r2SCAN gives an O atom (bonded to 2 In, 1 Ga and 1 Zn; 3.35 Å from the defect) at an O vacancy (charge +2; the missing O was bonded to 1 In, 1 Ga and 1 Zn; nearest metals Ga at 2.3 Å, In at 2.5 Å, Zn at 2.7 Å, Ga at 2.7 Å and Ga at 3.2 Å) in a-InGaZnO4 (remark: such values missed their lab check; a learned potential made the glass) a ¹⁷O quadrupolar coupling constant C_Q of 2.20 MHz and an asymmetry ηQ of the quadrupole coupling tensor of 0.89.